First-principles data

orthorhombic Ti₃MoGa₂ in Cmmm
functional: SG4
mean density of states in a window of roughly ±0.2 eV centred on EF: 0.421 states/eV per atom

stannite-type Cu₂ZnGeSe₄, iron substituting for copper (FeCu), substituted fraction x = 1/8
functional: LDA
remark: doubtful: the moment doesn't fit the electron count, so bands are partly filled on this k-mesh
total magnetization of the cell: 3.374 μB
maximum site-projected spin moment: 2.846 μB

tetragonal AgAl₂Te₄ in P4̄2m, neutral tellurium self-interstitial (Teᵢ), 28-atom supercell, elemental reference states
functional: r2SCAN
defect formation energy: 0.80 eV

tetragonal ZrO₂ in P4₂/nmc, tungsten substituting for zirconium (WZr), substituted fraction x = 1/8
functional: r2SCAN
total magnetization of the cell: 2 μB
maximum site-projected spin moment: 1.540 μB

cubic Nb₃Sn, platinum substituting for tin (PtSn), substituted fraction x = 1/8
functional: r2SCAN+D3(BJ)
mean density of states in a window of roughly ±0.4 eV centred on EF: 1.014 states/eV per atom

orthorhombic Cu₃SbS₄ in Pmn2₁, aluminum substituting for copper (AlCu) (site 2 of 2), substituted fraction x = 1/12
functional: r2SCAN
substitutional energy: -1.61 eV

ZrVSe4 in P21, (100) surface, 11.1 Å film
functional: HSE06
remark: doubtful: it includes the strain energy of another functional's geometry
surface energy per unit area: 0.03 J/m2

tetragonal YSc₂Ni₃ in P4/mmm, (110)-oriented surface, thickness t = 9.0 Å
functional: PBEsol
mean density of states in a window of roughly ±0.2 eV centred on EF: 0.687 states/eV per atom

YSiTe3 in P-31m, P substituting for Te, 1 in 18
functional: r2SCAN+D3(BJ)
calculated width of the largest electronic gap close to EF: 1.018 eV
calculated E_gap (HOMO-LUMO): 0.000 eV

tetragonal MgLa₂N₂ in I4/mmm
functional: HSE06
mean density of states in a window of roughly ±0.4 eV centred on EF: 0.275 states/eV per atom

trigonal Co₅NiCu₄ in P3m1
functional: r2SCAN
formation enthalpy: 0.07 eV per atom

CsNaPo in P4/nmm, (100) surface, 13.4 Å film
functional: rSCAN
E_vac − E_CBM: 2.20 eV

tetragonal BiSO in I4/mmm, neutral oxygen vacancy (VO), simulation box of 30 atoms
functional: HSE06
calculated width of the largest electronic gap close to EF: 0.899 eV
calculated E_gap (HOMO-LUMO): 0.899 eV

triclinic Zr₃Ge in P1, neutral zirconium self-interstitial (Zrᵢ), 32-atom cell, Zr-rich growth conditions
functional: HSE06
remark: doubtful: it includes the strain energy of another functional's geometry
defect formation energy: 3.33 eV

monoclinic MgScNb₂N₄ in P2/m
functional: r2SCAN+D3(BJ)
mean density of states in a window of roughly ±0.4 eV centred on EF: 0.337 states/eV per atom

Ca2Rh3Zn in R-3m, Li substituting for Zn, 1 in 4
functional: r2SCAN
substitutional energy: 0.97 eV

rhombohedral Hg₂NiTeO₆ in R3̄, neutral mercury vacancy (VHg), simulation box of 40 atoms
functional: PBEsol
remark: not the ground state; doubtful: the moment doesn't fit the electron count, so bands are partly filled on this k-mesh
mean density of states in a window of roughly ±0.4 eV centred on EF: 0.451 states/eV per atom
spin polarisation of the electronic states near the Fermi level: -33.78 %
total magnetization of the cell: 9.656 μB
maximum site-projected spin moment: 1.653 μB

tetragonal Hf₄C₃N in P4/mmm, (110)-oriented surface, thickness t = 6.9 Å
functional: PBEsol
remark: doubtful
electron work function: 3.39 eV

orthorhombic SbAsTe₃ in Pnma
functional: HSE06+D3(BJ)
calculated width of the largest electronic gap close to EF: 0.652 eV
calculated E_gap (HOMO-LUMO): 0.652 eV

orthorhombic RhCo₅Ni₂ in Pmmn, neutral nickel vacancy (VNi), simulation box of 32 atoms
functional: r2SCAN
mean density of states in a window of roughly ±0.4 eV centred on EF: 0.734 states/eV per atom
spin polarisation of the electronic states near the Fermi level: -64.93 %
total magnetization of the cell: 46.12 μB
maximum site-projected spin moment: 2.062 μB

orthorhombic MgCuSb in Cmc2₁, neutral antisite magnesium on the antimony sublattice (MgSb), simulation box of 24 atoms
functional: r2SCAN
average outward displacement of the defect's nearest neighbors: -0.025 Å
largest displacement of a host atom: 0.098 Å

orthorhombic Ni₈ZnSi₂ in Immm, (001)-oriented surface, thickness t = 5.3 Å
functional: PBEsol
mean density of states in a window of roughly ±0.2 eV centred on EF: 1.141 states/eV per atom
spin polarisation of the electronic states near the Fermi level: -50.04 %
maximum site-projected spin moment: 0.453 μB

orthorhombic TiGeO₄ in P2₁2₁2, silicon substituting for germanium (SiGe), substituted fraction x = 1/8
functional: PBEsol
remark: doubtful: the cell isn't fully relaxed
substitutional energy: -2.74 eV

AgAuS2 in P-1, Cd substituting for Ag, 1 in 9
functional: optB86b-vdW
calculated E_gap (HOMO-LUMO): 0.000 eV